Calculated properties

## Rh3Ru11 (P3m1), Ag-for-Ru substitution (Ag_Ru) (site 11 of 11), dopant: Ag, 3.03%
HSE06 results
D(E) averaged from about 0.4 eV below to about 0.4 eV above EF: 0.692 states/eV per atom

## Ni2PdCo (I-4m2)
PBEsol results
longitudinal wave speed cL in a polycrystal: 5.894 km s⁻¹
transverse elastic wave velocity in the polycrystal: 3.128 km s⁻¹
Debye temperature (elastic): 460.5 K

## In4IrBa (Pmma)
LDA results
remark: doubtful: it includes the strain energy of another functional's geometry
heat of formation: -0.4 eV atom⁻¹

## Fe2BaSi2 (I4/mmm), (1 0 0) surface plane, 8.1 Å slab
PBEsol results
D(E) averaged from about 0.2 eV below to about 0.2 eV above EF: 0.729 states/eV per atom
spin polarisation near the Fermi level: -30.16 %
maximum local spin moment: 1.663 Bohr magnetons